{"compound": "Zr3Nb4N7", "space_group": "Cm", "method": "HSE", "near-Fermi-level density of states (DOS, window half-width ≈ 0.4 eV) [states/eV per atom]": 0.220}
{"compound": "Sr2Ag4Zn3In", "space_group": "P-4m2", "method": "GGA-PBEsol", "remark": "doubtful: it relaxed to a cell whose proportions differ from the given one's by over 8%", "near-Fermi-level density of states (DOS, window half-width ≈ 0.4 eV) [states/eV per atom]": 0.466}
{"compound": "In₃Ca", "space_group": "P6₃/mmc", "system": "Hf_Ca, 1-in-6 replacement", "method": "OFR2", "near-Fermi-level density of states (DOS, window half-width ≈ 0.4 eV) [states/eV per atom]": 0.481}
{"compound": "Ti2S3", "space_group": "P-31c", "system": "neutral S interstitial, 40-atom cell", "method": "HSEsol", "near-Fermi-level density of states (DOS, window half-width ≈ 0.4 eV) [states/eV per atom]": 0.361}
{"compound": "Fe₂NbBa₃O₉", "space_group": "P3̄m1", "system": "Rh_Fe, 1-in-4 replacement", "method": "r²SCAN", "near-Fermi-level density of states (DOS, window half-width ≈ 0.4 eV) [states/eV per atom]": 0.155, "spin polarization around the Fermi energy [%]": -21.33, "total spin moment per cell [μB]": 14.61, "largest atomic spin magnetic moment [μB]": 3.897}
{"compound": "Pt₅Fe₃", "space_group": "P2/m", "method": "GGA-PBEsol", "near-Fermi-level density of states (DOS, window half-width ≈ 0.4 eV) [states/eV per atom]": 0.872, "largest atomic spin magnetic moment [μB]": 3.098}
{"compound": "MoVC", "space_group": "P3m1", "system": "Re_Mo, doped with 11.1% rhenium", "method": "r²SCAN", "near-Fermi-level density of states (DOS, window half-width ≈ 0.4 eV) [states/eV per atom]": 0.487}
{"compound": "Fe₃O₄ (triiron tetraoxide)", "space_group": "Cmcm", "experiment": "Fe3O4 (Fd-3m): ordered moment 3.82 μB (for Fe, A site, polarized neutron diffraction)", "method": "DFT-LDA", "remark": "not the ground state", "near-Fermi-level density of states (DOS, window half-width ≈ 0.4 eV) [states/eV per atom]": 1.139, "spin polarization around the Fermi energy [%]": -39.08, "largest atomic spin magnetic moment [μB]": 3.551}
{"compound": "Ti₄Zr₂NbHfAs₄", "space_group": "Amm2", "method": "OFR2", "near-Fermi-level density of states (DOS, window half-width ≈ 0.4 eV) [states/eV per atom]": 0.607, "E_mix (ref. HfZrTi₂As₂ and NbZrTi₂As₂, both Cmcm) [meV atom⁻¹]": -2.628}
{"compound": "La₄SbTe₇", "space_group": "P4̄m2", "method": "HSE", "remark": "doubtful", "near-Fermi-level density of states (DOS, window half-width ≈ 0.4 eV) [states/eV per atom]": 0.154}
{"compound": "Ti3C2Si", "space_group": "P63/mmc", "method": "HSEsol", "near-Fermi-level density of states (DOS, window half-width ≈ 0.4 eV) [states/eV per atom]": 0.251}
{"compound": "PtRh₂", "space_group": "I4/mmm", "system": "neutral Pt_Rh, supercell of 27 atoms", "method": "MS1", "near-Fermi-level density of states (DOS, window half-width ≈ 0.4 eV) [states/eV per atom]": 1.386}
{"compound": "Ta2NbW4", "space_group": "Cm", "system": "Zr substituting for Ta (8-fold site), 1 in 8", "method": "GGA-PBEsol", "near-Fermi-level density of states (DOS, window half-width ≈ 0.4 eV) [states/eV per atom]": 0.692}
{"compound": "PbSnCrHf₆", "space_group": "P6̄", "method": "GGA-PBEsol", "near-Fermi-level density of states (DOS, window half-width ≈ 0.4 eV) [states/eV per atom]": 0.851, "E_mix (ref. Hf₆CrSn₂ and Hf₆CrPb₂, both P6̄2m) [meV atom⁻¹]": -0.035}
{"compound": "Co₂FeMn", "space_group": "I4̄m2", "system": "neutral V_Mn, supercell of 32 atoms", "method": "GGA-PBEsol", "remark": "doubtful: the cells may be in different spin or electronic states, so their differences needn't come from the stated change", "near-Fermi-level density of states (DOS, window half-width ≈ 0.4 eV) [states/eV per atom]": 1.465, "spin polarization around the Fermi energy [%]": -1.25, "total spin moment per cell [μB]": 25.75}
{"compound": "Pd₂ScMg₂", "space_group": "P3̄m1", "method": "optB88-vdW", "near-Fermi-level density of states (DOS, window half-width ≈ 0.4 eV) [states/eV per atom]": 0.559}
{"compound": "β-cobalt monoaluminide", "system": "Sb_Co, 1-in-16 replacement", "method": "GGA-PBEsol", "near-Fermi-level density of states (DOS, window half-width ≈ 0.4 eV) [states/eV per atom]": 0.546, "spin polarization around the Fermi energy [%]": 9.61, "total spin moment per cell [μB]": 2.822, "largest atomic spin magnetic moment [μB]": 0.249}
{"compound": "Al₄CoRu₃", "space_group": "P4/mmm", "system": "neutral V_Ru (8-fold site), supercell of 32 atoms", "method": "r²SCAN", "near-Fermi-level density of states (DOS, window half-width ≈ 0.4 eV) [states/eV per atom]": 0.602}
{"compound": "Ta₄Hf₂C₅", "space_group": "C2/m", "system": "B_C (next to 6 Hf), 1-in-15 replacement", "method": "r²SCAN", "near-Fermi-level density of states (DOS, window half-width ≈ 0.4 eV) [states/eV per atom]": 0.324}
{"compound": "BiSr₄P₂", "space_group": "I4̄2d", "method": "DFT-LDA", "near-Fermi-level density of states (DOS, window half-width ≈ 0.4 eV) [states/eV per atom]": 0.769}
{"compound": "Mg2Pd", "space_group": "I41/amd", "system": "neutral Pd vacancy, 48-atom cell", "method": "r²SCAN", "near-Fermi-level density of states (DOS, window half-width ≈ 0.4 eV) [states/eV per atom]": 0.379}
{"compound": "Bi₆CaSr", "space_group": "P4/mmm", "system": "neutral Bi_Ca, supercell of 32 atoms", "method": "r²SCAN+SOC", "remark": "doubtful", "near-Fermi-level density of states (DOS, window half-width ≈ 0.4 eV) [states/eV per atom]": 0.576}
{"compound": "L12 TiAl3", "space_group": "Pm-3m", "system": "W substituting for Ti, 6.25% W", "method": "DFT-LDA", "near-Fermi-level density of states (DOS, window half-width ≈ 0.4 eV) [states/eV per atom]": 0.566}
{"compound": "Cr₂Ti₃C₂N₃", "space_group": "R3̄m", "system": "neutral V_C, supercell of 40 atoms", "method": "r²SCAN+rVV10", "near-Fermi-level density of states (DOS, window half-width ≈ 0.4 eV) [states/eV per atom]": 0.277, "spin polarization around the Fermi energy [%]": -17.09, "total spin moment per cell [μB]": 18.41, "largest atomic spin magnetic moment [μB]": 2.339}
{"compound": "Ru₅Ta", "space_group": "C2/c", "system": "neutral Ru_Ta, supercell of 36 atoms", "method": "GGA-PBEsol", "near-Fermi-level density of states (DOS, window half-width ≈ 0.4 eV) [states/eV per atom]": 0.995}
{"compound": "In₆P₂As₃Sb", "space_group": "P3m1", "system": "Sn_P (site 1 of 2), 1-in-6 replacement", "method": "HSEsol", "near-Fermi-level density of states (DOS, window half-width ≈ 0.4 eV) [states/eV per atom]": 0.380}
{"compound": "Y5N", "space_group": "R-3m", "method": "GGA-PBEsol", "near-Fermi-level density of states (DOS, window half-width ≈ 0.4 eV) [states/eV per atom]": 1.072}
{"compound": "W (wolfram)", "method": "GGA-PBEsol", "near-Fermi-level density of states (DOS, window half-width ≈ 0.4 eV) [states/eV per atom]": 0.498}
{"compound": "Ru₂LaSrSi₂", "space_group": "P4mm", "system": "neutral Ru_La, supercell of 24 atoms", "method": "r²SCAN", "near-Fermi-level density of states (DOS, window half-width ≈ 0.4 eV) [states/eV per atom]": 0.681}
{"compound": "AlCu₃", "space_group": "I4/mmm", "method": "r²SCAN", "near-Fermi-level density of states (DOS, window half-width ≈ 0.4 eV) [states/eV per atom]": 0.283}
{"compound": "Rh2Ir3Pt3", "space_group": "C222", "method": "r²SCAN", "near-Fermi-level density of states (DOS, window half-width ≈ 0.4 eV) [states/eV per atom]": 1.215, "Hill-averaged shear modulus G_H [GPa]": 156.2, "VRH-averaged elastic modulus E [GPa]": 402.2, "E_mix (ref. RhPt₃ and RhIr₃, both I4/mmm) [meV atom⁻¹]": 34.49, "ν_H": 0.287, "longitudinal sound speed in the polycrystalline material [km/s]": 5.162}
{"compound": "W3MoGe2Si6", "space_group": "C2/m", "system": "neutral Si vacancy (next to 3 Ge, 2 Si and 5 W), 36-atom cell", "method": "GGA-PBEsol", "near-Fermi-level density of states (DOS, window half-width ≈ 0.4 eV) [states/eV per atom]": 0.304}